Calculated properties

compound & theory & drift velocity of electrons at breakdown [10⁷ cm/s] \\
\hline
20 µm thick 3C-C layer with a doping concentration of 5 × 10¹⁵ cm⁻³ & PBE electron-phonon scattering with PBE bands corrected to HSE06, in an energy-diffusion equation & 1.77 \\
cubic (3C) AlGaN$_{2}$ film 7 microns thick with a dopant density of 1 x 10^16 cm^-3 & PBE electron-phonon scattering with PBE bands corrected to HSE06, in an energy-diffusion equation & 0.929 \\